Task: estimate the HISS result for C on O's site near the interface of amorphous Al2O3 on β-Ga2O3(-201) (interface 1, 0.8 Å deep in β-Ga2O3) (remark: one site in one model; the same calculation in HSE06 missed its lab check).
Answer: (0/-1) charge-state transition level above the valence-band edge of β-Ga2O3 4.35 eV